First-principles data

formula  system  functional  ¹H Fermi contact coupling [MHz]  ¹H anisotropic hyperfine constant b (A∥ = a + 2b) [MHz]  integrated spin magnetization in the atom's Voronoi volume [electrons]
aluminium nitride  Zr(Al)-H(i) pair, charge -1, spin 1/2, about Cs symmetry, nucleus: H with 2 Al at 1.77 to 1.78 Å and 1 Zr at 1.85 Å, part of the defect, 1.85 Å from the atom with the most spin  r2SCAN on HSE06 geometries  -15.5  -5.51  0.066